Simulation summary

## Ge2 Ir2 Ta1 in Pnnm, no. 58
r²SCAN results
volume: 15.7 Å³/atom

## LiTl2CuTe2 in Ibam
r2SCAN+rVV10 shifted to the HSE06 gap results
refractive index at long wavelengths: 3.41
electronic permittivity: 11.6
refractive index at 589 nm: 4.39
birefringence at long wavelengths: 0.116
birefringence at 589 nm: 0.525
onset of direct absorption at 1 per μm: 1.70 eV

## Ca2 Cu1 Sb3 Zn2 in P6_3/mmc, no. 194
HSE06 results
computed band gap: 0.31 eV

## Ba1 Br2 Hg1 O2 Pb1 in Cm, no. 8
r2SCAN+rVV10 results
bulk over shear modulus: 2.35
longitudinal sound speed: 2.92 km/s
transverse sound speed: 1.52 km/s
mean sound speed: 1.70 km/s
Debye temperature: 174 K
minimum lattice thermal conductivity: 0.39 W/(m K)